Computed values

amorphous InGaZnO4, O atom (bonded to 2 Ga and 1 Zn; 3.23 Å from the defect) at an O vacancy (charge 0; the missing O was bonded to 1 Ga and 2 Zn; nearest metals Zn at 1.8 Å, Zn at 2.4 Å, Ga at 3.5 Å, Zn at 3.6 Å and Zn at 3.6 Å); LAK on r²SCAN geometries (remark: such values missed their lab check; a learned potential made the glass; it may ionize in a larger cell; includes a lasting rearrangement of the glass); nuclear quadrupole coupling constant C_Q of ¹⁷O: 4.50 MHz
[Ge(H2PO4)(OH)3(H2O)](aq), trigonal bipyramidal, singlet, ligand bound by 1 phosphoryl O, protonated at phosphoryl O ×2; ligand, in any protonation state: phosphate; ωB97M-V/SMD//B3LYP-D4 with no outer waters; IAO partial charge of Ge: 1.76 e; partial charge of the coordinated H2PO4 group in the intrinsic atomic orbital basis: -0.68 e; mean q_IAO per OH ligand: -0.44 e; intrinsic atomic orbital (IAO) charge of the aqua ligand: 0.23 e; intrinsic atomic orbital (IAO) charge of the most positive hydrogen: 0.450 e